When the gas-phase reaction [BH2(NEtMe)]2 → 2 BH2(NEtMe) is calculated with a collision-limit estimate on PBE0-D3(BJ) (remark: not checked against measurements), the log10 k∞ (s⁻¹), upper bound, 200 °C is 11.5.
We ran r²SCAN+rVV10 on cubic (zinc blende) AlN with 2.08% cation substitution by Zn and 2.08% anion substitution by O (stress-free, one quasi-random Al47ZnN47O cell) and found that its cell volume normalized per cation site is 20.84 Å^3.
We ran hybrid DFT (HSE06) on the Co interstitial (Co_i) in monoclinic hafnium(IV) oxide (P21/c) (net spin 2 μB at charge +1 and 1 μB at charge 0, in a metastable form at charge +1) (remark: such values missed their lab check) and found that its lattice relaxation energy in charge state +1, starting from the relaxed structure of charge state 0 is 1.24 eV, its Huang–Rhys factor S for relaxation in charge state +1 from the geometry of charge state 0 is 50, its accepting-mode phonon energy ħΩ for charge state +1, along the +1/0 configuration coordinate is 20 meV, its lattice relaxation energy in charge state 0, starting from the relaxed structure of charge state +1 is 1.40 eV, its Huang–Rhys factor S for relaxation in charge state 0 from the geometry of charge state +1 is 48 and its accepting-mode phonon energy ħΩ for charge state 0, along the +1/0 configuration coordinate is 25 meV.
When N on O's site in amorphous In-Ga-Zn oxide (In:Ga:Zn = 2:2:1) (at an O site originally bonded to Ga at 1.84 Å, Zn at 2.02 Å, In at 2.09 Å) is calculated with HISS (remark: a learned potential made the glass; not checked against measurements, and a related check on crystals missed; a single hole may be bound too weakly; one site in one model), the effective correlation energy U_eff is 0.99 eV.
We ran DFT (r2SCAN) on a Ga atom (bonded to 4 O; 3.96 Å from the defect) at interstitial H (charge -1; as a hydroxyl; nearest metals Zn at 2.3 Å, Zn at 2.3 Å, Zn at 2.5 Å, In at 2.7 Å and In at 3.1 Å) in amorphous In-Ga-Zn oxide (In:Ga:Zn = 4:2:3) (remark: not checked against measurements; a learned potential made the glass; it may ionize in a larger cell; metals trap two of the electrons, and in HSE06 such forms are almost never as stable as charge +1; without the cell's charged background, about 0.2 eV higher per unit of positive charge; with the core hole its sign may differ) and found that its initial-state Ga 1s core-level shift (CLS) from the mean Ga binding energy in the defect-free film is -0.02 eV and its initial-state Ga 1s core-level binding energy shift relative to the same atom in the defect-free structure is -0.02 eV.
We ran r²SCAN+rVV10 on the reaction O-H* + MoCl5 → O-MoCl4* + HCl at a full inhibitor layer of (3-aminopropyl)triethoxysilane (bound by APTES + H* → SiC7H18NO2* + C2H6O; 1.4 per nm²), less one molecule per cell, on amorphous SiO2 with 4.1 OH per nm² (1.45 nm² cell) (remark: not checked against measurements; one patch of a glass that a learned potential made; the slab has a lower form) and found that its ΔE_rxn (separated reactants → adsorbed products) is -0.61 eV.
When an O atom (neighbours Zn at 1.87 Å (which has 3 O), Zn at 2.00 Å (5 O), Zn at 2.01 Å (4 O), In at 2.26 Å (6 O); 3.16 Å from the defect) at an O vacancy (charge 0; the missing O was bonded to 1 In and 3 Zn; nearest metals Zn at 1.7 Å, Zn at 1.8 Å, In at 2.0 Å, Zn at 2.4 Å and In at 3.3 Å) in a-InZnO (In:Zn = 1:3) (1 eV broadening, energy scale calibrated to ZnO's measured peak) is calculated with r²SCAN with half a core hole (remark: such values missed their lab check; a learned potential made the glass), the rising-edge energy at 0.25 Mb in the O K-edge absorption spectrum is 531.43 eV, the O K-edge absorption centroid position in the 528–548 eV window is 538.85 eV, the E_peak (O K-edge XAS, peak 1 of 3) is 534.0 eV, the O K-edge XAS peak position (peak 2 of 3) is 536.3 eV and the position of the 3rd of 3 oxygen K-edge X-ray absorption peaks is 540.6 eV.
When Mo_Hf in a-Hf41Si11N48 (mean over sites) is calculated with RPBE on r²SCAN geometries (remark: not checked against measurements; a learned potential made the glass; the electronic state varies in some hops; sites were chosen for an easy hop of the host's atom), the barrier to jump into a neighbouring Hf vacancy is 1.43 eV.
When substitutional Si on the W site in freestanding 2H-WSe2 monolayer is calculated with rev-vdW-DF2 (remark: not checked against measurements), the formation energy when neutral (from diamond-structure Si and bcc W) is 3.46 eV.
When a free-standing 1.53 nm diameter [110] nanowire of IrAl (Pm-3m) (58 atoms per repeat, as Al29Ir29, 300 K, current along the wire) is calculated with PBEsol on rescaled r²SCAN geometries (remark: not checked against measurements; functionals differ widely on its moments; its moments gain little, and may vanish with more k-points; the k-mesh may miscount a channel), the G_ball (ΔEF = -0.2 eV) is 8.88 G₀, the G_ball (ΔEF = -0.1 eV) is 12.0 G₀, the G_ball (ΔEF = +0.1 eV) is 8.96 G₀ and the G_ball (ΔEF = +0.2 eV) is 6.28 G₀.
We ran optB88-vdW//rev-vdW-DF2 on O atom adsorbed on the Al/Ni-terminated (110) surface of NiAl (remark: the same calculation in rev-vdW-DF2 missed its lab check) and found that its formation energy with H2O(g) and H2(g) as reference states is -0.96 eV.
We ran hybrid DFT (HSE06) on an Al-vacancy complex (V_Si–Al_Si) in c-elemental silicon (charge -1, spin 1, about D3d symmetry) (remark: the ground state is unsure) and found that its total aluminum spin population is 0.03 electrons and its total silicon spin population is 1.97 electrons.
We ran r²SCAN + SOC on calcium iridium germanide (Ca3Ir4Ge4) (I-43m) (r2SCAN structure) and found that its average carrier speed at the Fermi level is 2.56 ×10⁵ m/s.
We ran scalar-relativistic MP2 on an isolated pair of neutral Ne and Mn atoms (lowest electronic state found, classical scattering by the repulsive part of the potential, by centre-of-mass energy) (remark: not checked against measurements) and found that its MTCS at 100 eV is 2.59 Å², its MTCS at 300 eV is 1.38 Å², its MTCS at 1000 eV is 0.656 Å² and its MTCS at 3000 eV is 0.296 Å².
We ran hybrid DFT (HSE06) on a threefold-coordinated Ga atom with one dangling bond and three N neighbours, near the interface between SiO2 and the polar faces of Al0.25Ga0.75N (0.6 Å into the Al0.25Ga0.75N from interface 1, the metal face, (0001), of Al0.25Ga0.75N against SiO2, total charge 0, reaction: Ga• + HF → Ga-F + H) (remark: one path at one site in one model; the released atom ends up bonded, not free; an end point may not be fully relaxed; more than one step, with one saddle converged; the path dips below its end; not checked against measurements) and found that its reverse barrier is 1.04 eV.
When the gas-phase protolysis Ru(CH3)Cp(CO)2 + HI → RuCpI(CO)2 + CH4 is calculated with PW6B95-D3(BJ)//ωB97X-D3(BJ) (remark: the same calculation in ωB97M-V missed its lab check on transition metals' reaction enthalpies), the reaction enthalpy ΔHr (298 K) is -154.8 kJ mol⁻¹.
We ran B2GP-PLYP-D3(BJ)//ωB97X-D3(BJ) on the gas-phase dissociative electron attachment e⁻ + InCl(OMe) → InCl + OCH3⁻ (remark: not checked against measurements) and found that its thermodynamic threshold energy at 0 K is -0.50 eV.
When 3L MoSe2 (AbA CaC AbA) (sites lettered from the bottom, anions in capitals) is calculated with optB86b-vdW (remark: not checked against measurements), the VBM energy with the top-side vacuum level set to zero is -5.265 eV and the conduction band edge Ec relative to the vacuum level on the upper side is -4.221 eV.
We ran DFT (r2SCAN) on a V_O–2H complex near the a-SiO2/a-InGaZnO4 interface in model 2 (5.7 Å into the amorphous SiO2 from interface 1) (remark: one site in one model; a metastable level in HSE06; the passivant doesn't stay bonded at the defect; includes a wider rearrangement of the stack; its depth differs with its charge; the same calculation in HSE06 missed its lab check) and found that its +4/+2 CTL referenced to the VBM of amorphous InGaZnO4 is 1.13 eV.
When the etch step *CuBr + *Br → CuBr2(g) (the Cu is an adatom, and takes Br from the terrace) on Cu(111) with 1.1 Br/nm² on the terrace (0.88 nm² cell) is calculated with RPBE//r²SCAN+rVV10 (remark: not checked against measurements; a higher saddle may lie on the way), the E_act is 0.08 eV and the Ea,rev (from the adsorbed products) is 0.22 eV.
When the reaction CH3C(CH2)C(CH3)CH2O* → dmbd* + O* on Ru(10-15) (dmbd: 2,3-dimethylbutadiene) is calculated with rev-vdW-DF2, the dTS(C-O), breaking bond is 1.85 angstrom, the ν‡ (magnitude of the imaginary frequency, fixed slab) is 438 cm^-1, the net Bader charge of the adsorbate at the transition state is -0.82 e and the zero-point energy contribution to the forward activation barrier is -0.05 eV.
When randomly distributed substitutional Ru on Ta sites in TaC (tantalum(IV) carbide) (Fm-3m) (12.0 per 100 lattice sites, or 24% of the Ta sites, atoms at rest, averaged over directions) is calculated with LDA + Kubo-Greenwood on PBEsol geometries (remark: not checked against measurements), the residual resistivity ρ0 is 201 uOhm cm and the ρ_res/c (c = defect concentration) is 17 μΩ cm per % of sites.
We ran hybrid DFT (HSE06) on a dangling bond on a Ga atom back-bonded to two As and one O, near the interface between Al2O3 and GaAs(001) terminated by Ga (0.8 Å into the GaAs from interface 1, the upper cation-terminated (001) face of GaAs against Al2O3, total charge +1, reaction: Ga-H + H in a bond of the channel → bare Ga + H2) (remark: one path at one site in one model; the bonds that change differ from those named; the reactants have a lower arrangement; not checked against measurements) and found that its Ea,fwd is 0.95 eV and its reaction energy, ΔE is -0.18 eV.
When cuprostibite (dicopper antimonide) is calculated with RPBE + Boltzmann transport (remark: the same calculation in r2SCAN missed its lab check), the electron mean free path λ along a at 295 K, from the ρλ product and the phonon-limited resistivity is 9.56 nm, the electron mean free path λ along c at 295 K, from the ρλ product and the phonon-limited resistivity is 9.57 nm, the current-weighted electron MFP along a at 295 K is 10.1 nm and the current-weighted electron mean free path along the c axis at 295 K is 10.1 nm.